DFT results

the dissociative attachment process e + PHBr → Br⁻ + PH in the gas phase was studied in CCSD(T)//ωB97X-D3(BJ) (remark: not checked against measurements), where its thermochemical onset at 0 K equals -0.63 eV.
Within r2SCAN, a vacancy–N defect pair (V$_{C}$–N$_{C}$) in 4H-silicon carbide [P6$_{3}$mc, #186] (lowest formation energy configuration for each q) (remark: not checked against measurements) is found to have a relaxation volume of the defect with charge +1, electron chemical potential at the VBM of -4.4 Å3, a relaxation volume for q = +1, E$_{F}$ at the CBM of -4.1 Å3, a dE_f/dε_∥ ((001) biaxial strain, tension positive, charge state +1, E$_{F}$ = E$_{VBM}$) of 110 meV/%, a dE_f/dε for uniaxial stress ∥ [100] (ε > 0 in tension, q = +1, E$_{F}$ = E$_{VBM}$, min. over orientations) of -10 meV/% and a max. dE_f/dε over orientations (uniaxial stress ∥ [100], tensile ε > 0, q = +1, E$_{F}$ = E$_{VBM}$) of 131 meV/%.
Within HSE06 ΔSCF on r²SCAN geometries, an O atom (neighbours Ga at 1.81 Å (which has 4 O), Zn at 1.91 Å (4 O), In at 2.11 Å (6 O)) in amorphous In-Ga-Zn-O (In:Ga:Zn = 2:2:1) (quenched structure 3, no defects) (remark: not checked against measurements; a learned potential made the glass) is found to have a ΔBE(O 1s) relative to the O mean in the defect-free film of -0.12 eV.
NH$_{3}$/Cu(111) (in-plane cell area 0.9 nm²) was studied in RPBE//rev-vdW-DF2, where its mean adsorption energy (per adsorbate, negative for favorable adsorption) at a surface density of 1.1 nm⁻² equals -0.22 eV, its mean adsorption energy (per adsorbate, negative for favorable adsorption) at a surface density of 2.2 nm⁻² equals -0.13 eV, its mean adsorption energy (per adsorbate, negative for favorable adsorption) at a surface density of 3.3 nm⁻² equals -0.06 eV, its mean adsorption energy (per adsorbate, negative for favorable adsorption) at a surface density of 4.4 nm⁻² equals -0.01 eV and its mean adsorption energy (per adsorbate, negative for favorable adsorption) at a surface density of 6.7 nm⁻² equals 0.19 eV.
Within harmonic transition-state theory on optB88-vdW//rev-vdW-DF2, splitting of Al(CH$_{3}$)BrCl* into AlBrCl* and CH$_{3}$* on Al-terminated γ-TiAl(110) (remark: the same calculation in rev-vdW-DF2 missed its lab check on barriers) is found to have a log₁₀ of the forward rate constant k$_{f}$ (s⁻¹) at 200 °C of 8.4, a log₁₀ of the forward rate constant k$_{f}$ (s⁻¹) at 300 °C of 9.0, a log₁₀ of the forward rate constant k$_{f}$ (s⁻¹) at 400 °C of 9.5, a log10 of the reverse rate constant in s⁻¹ at 300 °C, per site at unit coverages of 10.9 and a log10 of the probability of reaction per surface impingement from the gas at 300 °C of 0.0.
the reaction Rh(acac)(cod)* → Rh(acac)* + cod* on Rh(111) precovered with 10.2 Si per nm² (1.57 nm² cell, acac: acetylacetonate, cod: 1,5-cyclooctadiene) was studied in r²SCAN+rVV10//rev-vdW-DF2 (remark: the same calculation in rev-vdW-DF2 missed its lab check on clean surfaces' barriers; the barrier may be far too high, as the path may not begin at the reactant's lowest pose; the surface itself rearranges; only an estimate, as no saddle converged; the slab's lower magnetic state isn't used), where its apparent activation energy relative to the gas-phase reactant equals -2.47 eV.
A surface O atom (bonded to 2 Ti, and to Mo of the adsorbate; 0.3 Å above the adsorbate-free surface's top heavy atom) beside reacted MoOCl4 (split into Cl3MoO (on O and Ti) and Cl (on Ti)) on TiO$_{2}$(101) (anatase, clean surface) (adsorption density 0.86 nm⁻²) was studied in PBEsol ΔSCF on r²SCAN+rVV10 geometries (remark: its lab check passed, but had no case like this; other products may be lower), where its O 1s binding energy (referenced to the vacuum level of the adsorbate-free surface, calibrated to one measured line) equals 536.83 eV and its E$_{B}$(O 1s) − E$_{B}$(substrate O 1s) equals 1.16 eV.
A Ga atom (with a share of the trapped electrons; neighbours O at 1.87, 1.88 and 1.89 Å; nearest metal Ga at 2.55 Å; 1.83 Å from the defect) at an O vacancy (charge 0; the missing O was bonded to 2 Ga and 1 Zn; nearest metals Ga at 1.5 Å, Ga at 1.8 Å, Ga at 3.2 Å, Zn at 3.3 Å and Zn at 3.4 Å) in amorphous In-Ga-Zn-O (In:Ga:Zn = 1:1:2) was studied in r²SCAN ΔSCF (remark: not checked against measurements; a learned potential made the glass; includes a lasting rearrangement of the glass), where its ΔBE(Ga 2p) relative to the Ga mean in the defect-free film equals -0.60 eV.
CH$_{2}$CH* → CH$_{2}$* + CH* on TiSi$_{2}$(021) (C49, Si-term., a < c < b) was studied in rev-vdW-DF2 (remark: this method missed its lab check; the barrier may be too low, as DFT didn't follow the whole path), where its forward activation barrier from the adsorbed reactant equals 0.89 eV.
the gas-phase reaction PdCp(allyl) + H2O → Pd(allyl)(OH) + CpH was studied in PBE0-D3(BJ) (remark: not checked against measurements; the saddle lies below the separated products; the barrier from the reactants' complex may be much higher), where its one-step activation enthalpy at 298 K relative to the separated reactants equals 60.6 kJ/mol and its Eyring activation entropy of one step at 298 K and 1 bar, with separated reactants as reference equals -153 J/(mol K).
Within r²SCAN+rVV10, a 5-atom Ru cluster on the bare TiN(100) surface (lowest-energy structure found, unreacted with the surface) (remark: this method missed its lab check) is found to have an E$_{b}$/n relative to isolated adatoms (positive = attractive) of 1.17 eV, a detachment energy of one atom to an isolated adatom of 2.16 eV, an energy per atom relative to the bulk metal of 1.85 eV, an average binding energy per atom of the supported cluster, free-atom reference (positive = bound) of 4.82 eV and a reaction energy for dissociation into adsorbed fragments of 3 and 2 atoms of 2.55 eV.
The reaction O-H* + HfCl4 → O-HfCl3* + HCl at a full inhibitor layer of butylphosphonic acid (bound by BuPO3H2 + OH* → PC4H10O3* + H2O; 5.4 per nm²) on amorphous Al$_{2}$O$_{3}$ film surface with an areal OH density of 7.2/nm² (surface cell area 1.11 nm², p = 10 Pa) was studied in transition-state theory on ωB97M-V//r²SCAN+rVV10 (remark: not checked against measurements; from a constrained structure, not a true saddle; one patch of a glass that a learned potential made; the reference layer relaxed to a lower form; the slab has a lower form; with estimated vibrations), where its log10 of the forward rate constant from the adsorbed state (s⁻¹) at 250 °C equals -48.5.